Computed values

With RPBE on r²SCAN geometries, we obtain for silver diffusion via vacancies in RuAl (ruthenium aluminide) in Pm-3m, #221 (occupying the Al lattice site, associated with a missing Al atom) (remark: the same calculation in r2SCAN missed its lab check; a structure wasn't relaxed in its final electronic state; a lower, disordered structure isn't counted; an upper bound; the vacancy wasn't relaxed in its final electronic state) an activation energy of diffusion at a fixed vacancy concentration of 2.65 eV.

Calculations on interstitial O near the interface of Si4O5N2 on Si(001) (0.5 Å into the Si from interface 2, bonded to 2 Si at charge 0, Fermi level at the VBM of Si, against O2 molecules) with HISS (remark: one site in one model; not checked against measurements) yield a formation energy (charge 0) of -4.57 eV.

Calculations on one Pd atom on a substrate-free 1H-MoS2 single layer with an isolated S vacancy in the upper atomic plane of S with HSE06+rVV10 on r²SCAN+rVV10 geometries (remark: not checked against measurements) yield a barrier to pass through the sheet from where it lands (from above) of 5.78 eV and a barrier to pass through the sheet from where it lands (from below) of 3.74 eV.

Calculations on Sn on Si's site next to interstitial O in α-quartz SiO2 in P3221 (charge 0, C1 symmetry, local vibrational mode: the only one, in a phonon gap) with r²SCAN (remark: its lab check passed, but had no case like this) yield a harmonic wavenumber of 925 cm-1, a harmonic wavenumber (¹⁸O in place of ¹⁶O at the defect's O) of 914 cm-1 and a harmonic wavenumber (¹⁸O in place of ¹⁶O at an O 1.51 Å from the defect's O) of 898 cm-1.

Calculations on AlH2Cl adsorbed on Ir(111) with optB88-vdW//rev-vdW-DF2 (remark: the same calculation in rev-vdW-DF2 missed its lab check on binding energies; a bond is so stretched that an adsorbate may be little more than its pieces) yield a harmonic free energy of adsorption at 10 Pa (200 °C) of -2.67 eV, a harmonic free energy of adsorption at 10 Pa (300 °C) of -2.42 eV and a harmonic free energy of adsorption at 10 Pa (400 °C) of -2.17 eV.

With HSE06 on r²SCAN geometries, we obtain for an O atom (bonded to 3 In and 1 Zn; 3.62 Å from the defect) at interstitial H (charge -1; as a hydroxyl; nearest metals Ga at 2.5 Å, Zn at 2.5 Å, In at 2.6 Å, In at 2.6 Å and Zn at 3.3 Å) in non-crystalline InGaZnO4 formed by cooling at 3 kelvin per picosecond (remark: such values missed their lab check; a learned potential made the glass; it may ionize in a larger cell; metals trap two of the electrons, and in HSE06 such forms are almost never as stable as charge +1) a quadrupole coupling C_Q of ¹⁷O of -2.46 MHz.

With GGA-PBEsol, we obtain for (Zn, Nb)-codoped w-GaN with Zn on 33.3% and Nb on 16.7% of cation sites (zero external stress, single Ga24Zn16Nb8N48 SQS cell, concerted ferroelectric switching via layered hexagonal geometry) (remark: not checked against measurements) a switching barrier of 196.5 meV per formula unit, an energy of the reversed state relative to the start, with the dopants left in place of -5.4 meV per formula unit and a spontaneous polarization (half the charge switched along c) of 122.3 μC/cm².

Calculations on a free-standing (111) slab of polar orthorhombic (Pca21) HfO2 with 8 cation layers (Ps along c, 1 × (OH⁻ on the + face, H⁺ on the − face) adsorbed per cell of area 45 Å²) with r²SCAN+rVV10 (remark: not checked against measurements) yield a mean bond length of O bound to 2 cations (at the polarization's negative face) of 2.00 Å, a mean Bader charge of O bound to 2 cations (at the polarization's negative face) of -1.28 e, a mean bond length of O bound to 3 cations (at the polarization's negative face) of 2.14 Å, a mean Bader charge of O bound to 3 cations (at the polarization's negative face) of -1.33 e, a mean bond length of O bound to 4 cations (at the polarization's negative face) of 2.17 Å and a mean Bader charge of O bound to 4 cations (at the polarization's negative face) of -1.33 e.

Calculations on PF3/Mo5Si3(110) adlayer system with Si termination (1.01 nm² of surface per periodic cell) with RPBE//rev-vdW-DF2 (remark: not checked against measurements; at best metastable in rev-vdW-DF2) yield a mean adsorption energy per adsorbate (negative if bound) (5.0 per nm²) of 0.00 eV.

Calculations on wurtzite-type Al0.75Sc0.25N containing Zr at 12.5% of cation sites and charge-balancing cation vacancies at 4.17% of cation sites (fully relaxed, single Al28Sc12Zr6N48 SQS) with r²SCAN+rVV10 yield an effective coordination number of Al of 4.0, a mean bond length of Al of 1.906 Å, an effective coordination number of Zr of 4.4, a mean bond length of Zr of 2.104 Å, an effective coordination number of Sc of 4.1 and a mean bond length of Sc of 2.096 Å.

With ωB97M(2)//PBE0-D3(BJ), we obtain for the gas-phase reaction GeH3(vinyl) → GeH2 + C2H4 (remark: not checked against measurements) a reaction enthalpy at 298 K of 141.8 kJ/mol.

With r²SCAN on r²SCAN+rVV10 geometries, we obtain for a free-standing (001) slab of polar orthorhombic (Pca21) ZrO2 with 4 cation layers (polar along c, both faces bare and identified by their as-cleaved polarity) (remark: not checked against measurements) an energy of the crystal that it was cut from relative to the bulk monoclinic (P21/c) phase of 50.0 meV per cation.